Computed values

crystal  space group  method  remark  ΔH$_{mix}$ relative to Sn$_{2}$Ge$_{3}$SSe$_{4}$ (R3m) and Sn$_{2}$Ge$_{3}$STe$_{4}$ (R3m) [meV/atom]
Sn$_{4}$Ge$_{6}$S$_{2}$TeSe$_{7}$  Pm, no. 6  HSE06 hybrid DFT  doubtful: it includes the strain energy of another functional's geometry  1.722